Calculated properties

When the F-Al pair (FO–AlSi) in hafnon (HfSiO4) (charge +1, spin 1/2, about C1 symmetry, nucleus: O with 1 Al at 1.79 Å and 2 Hf at 2.20 to 2.36 Å, with the most spin) is calculated with PBEsol on HSE06 geometries, the ¹⁷O Fermi contact term is -16.0 MHz, the anisotropic part b of the ¹⁷O hyperfine interaction (A∥ = a_iso + 2b) is -63.5 MHz, the eQV_zz/h at the ¹⁷O nucleus is -5.92 MHz and the Voronoi atomic spin population ρ is 0.437 electrons.
We ran PBEsol on r2SCAN geometries on substitutional Ta on the W site in amorphous Ni55W45 (mean over sites) (remark: not checked against measurements; a learned potential made the glass; only 1 site gave a value; sites were chosen for an easy hop of the host's atom) and found that its E_bind to an adjacent W vacancy (> 0 for attraction) is 0.08 eV and its E_m into a neighbouring V_W is 0.63 eV.